- C on O's site with added H near the interface of amorphous SiO2 on amorphous InGaZnO4 (model 2), 1.7 Å into the amorphous SiO2 from interface 1: r2SCAN (remark: one site in one model; shallow levels aren't counted; the passivant doesn't stay bonded at the defect; includes a wider rearrangement of the stack) q(E_F = E_VBM), a-InGaZnO4 3 e, equilibrium defect charge in the n-type limit, E_F = E_C of amorphous InGaZnO4 1 e
- interstitial O near the interface of amorphous Al2O3 on amorphous InGaZnO4, 3.9 Å into the amorphous InGaZnO4 from interface 1, bonded to 1 Ga + 2 O at charge +2, bonded to 1 Ga + 2 In at charge -2: HISS (remark: one site in one model; shallow levels aren't counted; its depth differs with its charge) q(E_F = E_VBM), a-InGaZnO4 2 e, equilibrium defect charge in the n-type limit, E_F = E_C of amorphous InGaZnO4 -2 e